First-principles data

formula & space group & functional & remark & ΔH$_{f}$ [eV/atom] \\
\hline
TiVCrN3 & P3m1 & LDA & - & -1.43 \\
Sn$_{2}$NbS$_{6}$ & P$\bar{3}$1m, No. 162 & r²SCAN+rVV10 & - & -0.74 \\
HfAu5 & Cmmm & HSE06 & doubtful: it includes the strain energy of another functional's geometry & -0.25 \\
ordered Hf$_{1.5}$Ti$_{0.5}$Pt$_{3}$ & Amm2, No. 38 & r²SCAN+rVV10 & doubtful: it includes the strain energy of another functional's geometry & -1.15 \\
Ir$_{3}$MoTi$_{2}$Hf$_{2}$ & I$\bar{4}$m2, No. 119 & vdW-DF-cx & doubtful: it includes the strain energy of another functional's geometry & -0.79 \\
BaSrPbRuO6 & F-43m & r²SCAN+rVV10 & not the ground state & -1.99 \\
SrAuAs & P63/mmc & r²SCAN & - & -1.07 \\
pyrite-type palladium diselenide & - & optB88-vdW & doubtful: it includes the strain energy of another functional's geometry & -0.24 \\
Cu$_{2}$Al$_{5}$Ru & P$\bar{6}$m2, No. 187 & PBEsol & - & 0.10 \\
Cd2InTaO6 & R3 & r²SCAN & - & -2.08 \\
Nb$_{2}$BiKO$_{6}$ & I$\bar{4}$2m, No. 121 & vdW-DF-C09 & - & -2.42 \\
strontium nickelate (SrNiO$_{3}$) & P6$_{3}$mc, No. 186 & PBEsol & - & -1.78 \\
GaRu$_{8}$Ge$_{2}$ & Immm, No. 71 & PBEsol & - & 0.10 \\
TiCuS$_{3}$ & P2$_{1}$/m, No. 11 & rev-vdW-DF2 & - & -0.82 \\
MnCo3 & R-3m & r²SCAN & - & 0.04 \\
Ti$_{3}$SeTe$_{5}$ & P3m1, No. 156 & rev-vdW-DF2 & - & -0.79 \\
BaFeNiP2O8 & R3 & OFR2 & doubtful: it includes the strain energy of another functional's geometry & -2.10 \\
Na2AlH5 & P4/mmm & optB88-vdW & doubtful: it includes the strain energy of another functional's geometry & -0.23 \\
BaIrGa2 & R-3m & SevenNet-0 (machine-learned potential) & - & -0.54 \\
ZnMo$_{2}$C & R$\bar{3}$m, No. 166 & SevenNet-0 (machine-learned potential) & - & -0.09 \\
Ru$_{2}$MnSb & Fm$\bar{3}$m, No. 225 & LDA & - & 0.04 \\
SnCoCuSe$_{4}$ & Imma, No. 74 & MACE-MPA-0 (machine-learned potential) & - & -0.28 \\
CeMnNiGe2 & I-4m2 & LDA & doubtful: it includes the strain energy of another functional's geometry & -0.48 \\
InPd$_{6}$V & P4/mmm, No. 123 & RPA@PBEsol & doubtful: it includes the strain energy of another functional's geometry & -0.44 \\